DFT-r2SCAN run on Ca2RhSbO6 (P21/c) finished: F_vib including zero-point energy at 50 K = 65 meV atom⁻¹, F_vib including zero-point energy at 100 K = 64 meV atom⁻¹, F_vib including zero-point energy at 200 K = 56 meV atom⁻¹, F_vib including zero-point energy at 298 K = 41 meV atom⁻¹, F_vib including zero-point energy at 600 K = -43 meV atom⁻¹, F_vib including zero-point energy at 1000 K = -210 meV atom⁻¹
DFT-r2SCAN run on ordered In0.75Al0.25Sb (P-43m) finished: dE_g/dT at room temperature = -0.33 meV/K, energy gap shift due to zero-point motion = -42 meV, ΔEg at room temperature relative to the static-lattice gap = -112 meV, Eg(300 K) − Eg(0 K) = -70 meV, isotropic average of the electronic dielectric tensor = 13.30
DFT-r2SCAN run on walstromite (BaCa2Si3O9) finished: strongest infrared line wavenumber = 973 cm⁻¹, integrated molar absorption coefficient of the strongest IR band = 1100 km/mol, total integrated IR intensity = 9643 km/mol, highest polar longitudinal optical phonon frequency = 1113 cm⁻¹
DFT-r2SCAN run on CaSnO2S (P4mm), for T = 600 K finished: 50% thermal conductivity accumulation frequency = 78 cm⁻¹, 90% thermal conductivity accumulation frequency = 296 cm⁻¹